Computed values

Mo diffusion along the Σ9 (221)[1-10] symmetric tilt grain boundary in fcc Rh | DFT (PBEsol) (remark: the same calculation in r2SCAN missed its lab check) | Q along [1-10] (formation + migration): 2.66 eV | Q along [11-4] (formation + migration): 2.71 eV | activation energy in the easiest direction minus the bulk value: -1.57 eV | Q_gb,min − Q_bulk + E_seg: -1.74 eV
N diffusion along the Σ = 9 (114)[1-10] symmetric tilt boundary in body-centered cubic Ta | RPBE (remark: the same calculation in r2SCAN missed its lab check) | Q along [1-10] (formation + migration): 1.81 eV | Q along [22-1] (formation + migration): 1.81 eV | activation energy in the easiest direction minus the bulk value: 0.42 eV | Q_gb,min − Q_bulk + E_seg: -0.08 eV
silver diffusion along the CSL heterointerface of Cu(111) and β-phase Si₃N₄(0001), 9:1 lattice match, 0° rotation, strains of -0.3% and -0.3% in Si₃N₄ | RPBE (remark: the same calculation in r2SCAN missed its lab check; an idealized interface) | Q along [-101] (formation + migration): 1.40 eV | Q along [1-21] (formation + migration): 1.40 eV
carbon grain boundary diffusion in fcc copper at the Σ9 (221)[1-10] symmetric tilt GB | RPBE (remark: the same calculation in r2SCAN missed its lab check) | Q along [1-10] (formation + migration): 0.28 eV | Q along [11-4] (formation + migration): 0.98 eV | activation energy in the easiest direction minus the bulk value: -0.78 eV | Q_gb,min − Q_bulk + E_seg: -1.20 eV
O diffusion along the (11-23)[1-100] symmetric tilt grain boundary in hcp Ru | DFT (r2SCAN) (remark: this method missed its lab check) | Q along [1-100] (formation + migration): 0.68 eV | Q along [11-2-2] (formation + migration): 0.93 eV | activation energy in the easiest direction minus the bulk value: -0.45 eV | Q_gb,min − Q_bulk + E_seg: -2.17 eV
Si diffusion along the coincidence interface of Rh(111) with Si-terminated 3C-SiC(111), 4:3 lattice match, 30° rotation, strains of 0.7% and 0.7% in SiC | RPBE (remark: the same calculation in r2SCAN missed its lab check; an idealized interface) | Q along [-101] (formation + migration): 2.14 eV | Q along [1-21] (formation + migration): 2.14 eV | activation energy in the easiest direction minus the bulk value: -0.48 eV | Q_gb,min − Q_bulk + E_seg: -0.59 eV
Al diffusion along the coincidence interface of Cu(111) with bcc Ta(110), 14:10 coincidence cell, rotation angle 10.2°, Ta strained by 3.1% and -2.7% | DFT (r2SCAN) (remark: this method missed its lab check; an idealized interface; may depend on the cell's width) | Q along [-101] (formation + migration): 1.65 eV | Q along [1-21] (formation + migration): 1.65 eV | activation energy in the easiest direction minus the bulk value: -0.23 eV | Q_gb,min − Q_bulk + E_seg: -0.34 eV
Ge transport along the coincidence interface of Rh(111) with α-Al₂O₃(0001), Al-terminated, 3:1 lattice match, 30° rotation, strains of -2.2% and -2.2% in Al₂O₃ | DFT (r2SCAN) (remark: this method missed its lab check; an idealized interface; the cell's two interfaces act on each other across the thin layer) | Q along [-101] (formation + migration): 2.10 eV | Q along [1-21] (formation + migration): 2.10 eV | activation energy in the easiest direction minus the bulk value: -0.98 eV | Q_gb,min − Q_bulk + E_seg: -1.32 eV
H diffusion in bulk Ir | DFT (r2SCAN) (remark: this method missed its lab check) | diffusion activation energy Q, including any defect formation: 0.30 eV
C diffusion along the Σ7 (321)[-111] symmetric tilt grain boundary in bcc Mo | RPBE (remark: the same calculation in r2SCAN missed its lab check) | Q along [-111] (formation + migration): 0.48 eV | Q along [1-45] (formation + migration): 2.50 eV | activation energy in the easiest direction minus the bulk value: -0.76 eV | Q_gb,min − Q_bulk + E_seg: -2.38 eV
Mg diffusion along the coincidence-site-lattice interface between Cu(111) and O-terminated α-quartz SiO₂(0001), 4:1 lattice match, 0° rotation, strains of 2.8% and 2.8% in SiO₂ | DFT (PBEsol) (remark: the same calculation in r2SCAN missed its lab check; an idealized interface; the defect probably lies lower away from the interface) | Q along [-101] (formation + migration): 1.89 eV
Ti diffusion along the Si-terminated 3C-SiC(111)/Ir(111) coincidence interface, 4:3 lattice match, 30° rotation, strains of 1.9% and 1.9% in SiC | RPBE (remark: the same calculation in r2SCAN missed its lab check; an idealized interface) | Q along [-101] (formation + migration): 3.81 eV | Q along [1-21] (formation + migration): 3.81 eV | activation energy in the easiest direction minus the bulk value: -0.34 eV | Q_gb,min − Q_bulk + E_seg: -0.52 eV
C diffusion along the coincidence interface of Cu(111) with Ta-terminated WC-type TaN(0001), matched at 4:3 surface cells, rotated by 30°, TaN strained by -0.6% and -0.6% | DFT (r2SCAN) (remark: this method missed its lab check; an idealized interface; some host atoms leave their sites in the lowest form) | Q along [-101] (formation + migration): 0.36 eV | Q along [1-21] (formation + migration): 0.36 eV | activation energy in the easiest direction minus the bulk value: -0.79 eV | Q_gb,min − Q_bulk + E_seg: -2.82 eV
silicon diffusion along the CSL heterointerface of Mo(110) and β-phase Si₃N₄(0001), 15:2 lattice match, 19.5° rotation, strains of 3.6% and 1.5% in Si₃N₄ | DFT (PBEsol) (remark: the same calculation in r2SCAN missed its lab check; an idealized interface) | Q along [-111] (formation + migration): 3.68 eV | Q along [1-12] (formation + migration): 3.68 eV | activation energy in the easiest direction minus the bulk value: -0.39 eV | Q_gb,min − Q_bulk + E_seg: -0.93 eV
F diffusion along the coincidence interface of Rh(111) with N-terminated wurtzite AlN(000-1), 4:3 lattice match, 30° rotation, strains of -0.1% and -0.1% in AlN | DFT (PBEsol) (remark: the same calculation in r2SCAN missed its lab check; an idealized interface) | Q along [-101] (formation + migration): 1.75 eV | Q along [1-21] (formation + migration): 1.75 eV | activation energy in the easiest direction minus the bulk value: -0.72 eV | Q_gb,min − Q_bulk + E_seg: -2.60 eV
O diffusion along the (10-11)[1-210] symmetric tilt grain boundary in hcp Ti | RPBE (remark: the same calculation in r2SCAN missed its lab check) | Q along [1-210] (formation + migration): 1.73 eV | Q along [10-1-2] (formation + migration): 1.81 eV | activation energy in the easiest direction minus the bulk value: -0.20 eV | Q_gb,min − Q_bulk + E_seg: -0.24 eV
B diffusion along the Si-terminated 3C-SiC(111)/Cu(111) coincidence interface, 13:9 lattice match, 13.9° rotation, strains of -1.4% and -1.4% in SiC | RPBE (remark: the same calculation in r2SCAN missed its lab check; an idealized interface) | Q along [-101] (formation + migration): 1.19 eV | Q along [1-21] (formation + migration): 1.19 eV | activation energy in the easiest direction minus the bulk value: 0.31 eV | Q_gb,min − Q_bulk + E_seg: -0.56 eV
N diffusion along the coincidence interface of Ru(0001) with O-terminated α-quartz SiO2(0001), matched at 13:4 surface cells, rotated by 13.9°, SiO2 strained by -0.9% and -0.9% | DFT (PBEsol) (remark: the same calculation in r2SCAN missed its lab check; an idealized interface; some host atoms leave their sites in the lowest form) | Q along [2-1-10] (formation + migration): 2.20 eV | Q along [01-10] (formation + migration): 2.20 eV | activation energy in the easiest direction minus the bulk value: 1.14 eV | Q_gb,min − Q_bulk + E_seg: -0.82 eV
H diffusion along the coincidence interface of Cu(111) with two sheets of graphene, coincidence lattice of 12:13 surface meshes, azimuthal rotation 16.1°, graphene strained by -1.5% and -1.5% | r2SCAN+rVV10 (remark: the same calculation in r2SCAN missed its lab check; an idealized interface) | Q along [-101] (formation + migration): 0.19 eV | Q along [1-21] (formation + migration): 0.19 eV | activation energy in the easiest direction minus the bulk value: -0.20 eV | Q_gb,min − Q_bulk + E_seg: -0.87 eV
Al diffusion along the Ru(0001)/Ti-terminated TiN(111) coincidence interface, 16:13 lattice match, 13.9° rotation, strains of 0.3% and 0.3% in TiN | DFT (PBEsol) (remark: the same calculation in r2SCAN missed its lab check; an idealized interface) | Q along [2-1-10] (formation + migration): 3.86 eV | Q along [01-10] (formation + migration): 3.86 eV | activation energy in the easiest direction minus the bulk value: -1.18 eV | Q_gb,min − Q_bulk + E_seg: -1.50 eV
Si grain-boundary diffusion in fcc Al along the Σ5 (210)[001] symmetric tilt boundary | RPBE (remark: the same calculation in r2SCAN missed its lab check) | Q along [001] (formation + migration): 0.46 eV | Q along [1-20] (formation + migration): 0.81 eV | activation energy in the easiest direction minus the bulk value: -0.66 eV | Q_gb,min − Q_bulk + E_seg: -0.94 eV
Co diffusion along the coincidence interface of Cu(111) with Al-terminated wurtzite AlN(0001), 13:9 lattice match, 13.9° rotation, strains of -2.2% and -2.2% in AlN | DFT (PBEsol) (remark: the same calculation in r2SCAN missed its lab check; an idealized interface) | Q along [-101] (formation + migration): 2.06 eV | Q along [1-21] (formation + migration): 2.06 eV | activation energy in the easiest direction minus the bulk value: -0.30 eV | Q_gb,min − Q_bulk + E_seg: -0.38 eV
F diffusion along the Σ5 (001) twist grain boundary in bcc W | RPBE (remark: the same calculation in r2SCAN missed its lab check) | Q along [310] (formation + migration): 0.78 eV | Q along [-130] (formation + migration): 0.78 eV | activation energy in the easiest direction minus the bulk value: -0.36 eV | Q_gb,min − Q_bulk + E_seg: -3.13 eV
H diffusion along the coincident-site Rh(111)/TaN(0001) heterointerface (N-terminated, WC-type TaN), 16:13 lattice match, 13.9° rotation, strains of 1.5% and 1.5% in TaN | DFT (r2SCAN) (remark: this method missed its lab check; an idealized interface) | Q along [-101] (formation + migration): 0.45 eV | Q along [1-21] (formation + migration): 0.45 eV | activation energy in the easiest direction minus the bulk value: 0.07 eV | Q_gb,min − Q_bulk + E_seg: -0.12 eV
B diffusion along the coincidence interface of Rh(111) with bcc Ta(110), 6:5 coincidence cell, rotation angle 19.5°, Ta strained by -0.4% and -2.4% | DFT (PBEsol) (remark: the same calculation in r2SCAN missed its lab check; an idealized interface) | Q along [-101] (formation + migration): 1.69 eV | Q along [1-21] (formation + migration): 1.69 eV | activation energy in the easiest direction minus the bulk value: -0.62 eV | Q_gb,min − Q_bulk + E_seg: -0.91 eV
Si diffusion along the coincidence interface of Cu(111) with N-terminated TiN(111), matched at 4:3 surface cells, rotated by 30°, TiN strained by -2.4% and -2.4% | DFT (PBEsol) (remark: the same calculation in r2SCAN missed its lab check; an idealized interface) | Q along [-101] (formation + migration): 1.16 eV | Q along [1-21] (formation + migration): 1.16 eV | activation energy in the easiest direction minus the bulk value: -0.71 eV | Q_gb,min − Q_bulk + E_seg: -1.07 eV
C diffusion along the coincidence interface of Ru(0001) with two sheets of graphene, coincidence lattice of 13:16 surface meshes, azimuthal rotation 13.9°, graphene strained by -1% and -1% | rev-vdW-DF2 (remark: the same calculation in r2SCAN missed its lab check; an idealized interface) | Q along [2-1-10] (formation + migration): 1.12 eV | Q along [01-10] (formation + migration): 1.12 eV | activation energy in the easiest direction minus the bulk value: -0.34 eV | Q_gb,min − Q_bulk + E_seg: -0.56 eV
C diffusion along the coincidence interface of Ir(111) with two sheets of graphene, coincidence lattice of 13:16 surface meshes, azimuthal rotation 13.9°, graphene strained by -0.5% and -0.5% | RPBE+D4 (remark: the same calculation in r2SCAN missed its lab check; an idealized interface) | Q along [-101] (formation + migration): 0.96 eV | Q along [1-21] (formation + migration): 0.96 eV | activation energy in the easiest direction minus the bulk value: -0.82 eV | Q_gb,min − Q_bulk + E_seg: -3.03 eV